{"formula": "Nb₂AsP", "sg": "Imm2", "xc": "SevenNet-0 (machine-learned potential)", "volume per atom [Å^3/atom]": 17}